| formula | space group | case | theory | remark | result |
|---|---|---|---|---|---|
| tetragonal Co$_4$MoTi$_5$ | #123 | neutral Ti vacancy (site 1 of 3), 40-atom supercell | DFT-PBEsol | - | density of states within about 0.4 eV of the Fermi energy 0.964 states/eV per atom |
| rhombohedral Mg$_3$Ni$_8$Y | #160 | Ca substituting for Mg (next to 4 Mg and 12 Ni), 1 out of 12 | r2SCAN+rVV10 | - | density of states within about 0.4 eV of the Fermi energy 0.870 states/eV per atom |
| Ba2CuGa7 | P4mm | neutral Ga vacancy (site 3 of 5), 30-atom cell | DFT-PBEsol | - | density of states within about 0.4 eV of the Fermi energy 0.411 states/eV per atom |
| trigonal C$_6$Si$_4$TaTi | #156 | Ge substituting for Si (site 1 of 4), 1 out of 16 | DFT (LDA) | - | density of states within about 0.4 eV of the Fermi energy 0.180 states/eV per atom |
| orthorhombic CuLa$_2$Mg$_4$Pt | #38 | - | DFT-r2SCAN | - | density of states within about 0.4 eV of the Fermi energy 0.560 states/eV per atom |
| Ga2AlP2Sb | Fmmm | - | DFT (LDA) | - | density of states within about 0.4 eV of the Fermi energy 0.495 states/eV per atom |
| rhombohedral ordered Zr$_{0.8}$Ti$_{0.2}$C | #166 | neutral interstitial N, 30-atom supercell | DFT (LDA) | - | density of states within about 0.4 eV of the Fermi energy 0.190 states/eV per atom |
| cubic ordered Mg$_{0.25}$Cd$_{0.75}$Te | #221 | - | TM | - | density of states within about 0.4 eV of the Fermi energy 0.391 states/eV per atom; ΔH$_{mix}$ relative to CdTe (Fm$\bar{3}$m) and MgTe (Fm$\bar{3}$m) 6.109 meV atom⁻¹ |
| orthorhombic AgRuSn$_4$ | #69 | neutral Ag on the Sn site (site 1 of 2), 24-atom supercell | DFT-r2SCAN | - | density of states within about 0.4 eV of the Fermi energy 0.427 states/eV per atom |
| W5Mo3 | R32 | - | DFT-HSE06 | - | density of states within about 0.4 eV of the Fermi energy 0.331 states/eV per atom |
| tetragonal In$_2$Sc$_9$Zr | #123 | Y substituting for Sc (site 1 of 4), 1 out of 18 | MS-PBEl | - | density of states within about 0.4 eV of the Fermi energy 1.305 states/eV per atom |
| cubic CuMgPtSc | #216 | Pd substituting for Pt, 1 out of 8 | DFT-r2SCAN | - | density of states within about 0.4 eV of the Fermi energy 0.539 states/eV per atom |
| rhombohedral AsCa$_2$Rh$_3$ | #166 | neutral As vacancy, 24-atom supercell | DFT-PBEsol | - | density of states within about 0.4 eV of the Fermi energy 0.611 states/eV per atom |
| tetragonal AgAl$_3$Ba$_2$Zn$_4$ | #115 | Li substituting for Ag, 1 out of 4 | r2SCAN+rVV10 | - | density of states within about 0.4 eV of the Fermi energy 0.470 states/eV per atom |
| orthorhombic As$_3$Au$_5$Ba$_2$ | #21 | - | SCAN+rVV10 | - | density of states within about 0.4 eV of the Fermi energy 0.301 states/eV per atom |
| Ti3W3Al2C4 | P3m1 | - | DFT-HSE06 | - | density of states within about 0.4 eV of the Fermi energy 0.362 states/eV per atom |
| NaCl-type InSe | - | - | PBEsol+SOC | - | density of states within about 0.4 eV of the Fermi energy 0.438 states/eV per atom |
| trigonal ordered Zr$_{0.5}$Ti$_{0.5}$N | #156 | C substituting for N (site 2 of 6), C doping level: 16.7% | DFT-PBEsol | - | density of states within about 0.4 eV of the Fermi energy 0.339 states/eV per atom |
| Ir2Ni4GaSi | P-4m2 | Co substituting for Si, 1 in 4 | DFT-r2SCAN | - | density of states within about 0.4 eV of the Fermi energy 0.715 states/eV per atom; electron spin polarization in an energy window around E$_F$ -48.28 %; total spin moment per cell 14.39 Bohr magnetons; largest atomic spin magnetic moment 2.091 Bohr magnetons |
| Cu2GaAl3 | P-4m2 | neutral Al vacancy (site 2 of 3), 48-atom cell | DFT-r2SCAN | - | density of states within about 0.4 eV of the Fermi energy 0.323 states/eV per atom |
| LaRhP | I41md | Sr substituting for La, 1 in 10 | HISS | - | density of states within about 0.4 eV of the Fermi energy 0.384 states/eV per atom |
| monoclinic Cu$_2$GeTe$_3$ | #9 | - | DFT-PBEsol | - | density of states within about 0.4 eV of the Fermi energy 0.258 states/eV per atom |
| tetragonal Co$_2$PtRh$_{12}$ | #87 | - | DFT-HSE06 | - | density of states within about 0.4 eV of the Fermi energy 0.770 states/eV per atom; electron spin polarization in an energy window around E$_F$ 5.11 %; largest atomic spin magnetic moment 2.540 Bohr magnetons; ΔH$_{mix}$ relative to PtRh$_4$ (I4/m) and CoRh$_4$ (I4/m) -6.963 meV atom⁻¹ |
| tetragonal MnSe$_4$Yb$_2$ | #141 | - | MS-B86bl | 4f moments left out | density of states within about 0.4 eV of the Fermi energy 0.011 states/eV per atom; largest atomic spin magnetic moment 4.304 Bohr magnetons |